1. TaTi2C2N in P-3m1: DFT-r2SCAN ρ(300 K) 17.9 uOhm cm
2. cubic ordered Na<sub>0.75</sub>Li<sub>1.25</sub>O in P-43m: DFT-PBEsol CBM effective mass 0.49 mₑ